| Compound | Space group | Case | Functional | Formation energy from the elements [eV per atom] |
|---|---|---|---|---|
| RhRu2O6 | C2/m, No. 12 | no spin | r2SCAN | -1.0 |
| PmP2O6Br | P21/c, No. 14 | - | r²SCAN+rVV10 | -2.6 |
| NiCoGeO4 | Imma, No. 74 | - | r²SCAN+U | -1.6 |
| MnCo | Imma, No. 74 | - | r2SCAN | -0.1 |
| ZnHfMoO6 | P21/c, No. 14 | - | r2SCAN | -2.5 |
| NH4CrCl3 | Cc, No. 9 | - | HSE06+D3 | -1.0 |
| Rh2Se3 | Pbcn, No. 60 | - | r²SCAN+rVV10 | -0.5 |
| AlZr3N5 | Amm2, No. 38 | - | r2SCAN | -1.7 |
| Co2Sn2Ge | Pmma, No. 51 | - | r2SCAN | 0.0 |
| BiCu(CO3)2 | Pna21 | - | r²SCAN+rVV10 | -1.3 |
| MnFeCo | Cmcm, No. 63 | - | r2SCAN | -0.1 |
| BeCN2 | P21/c, No. 14 | - | r2SCAN | -0.6 |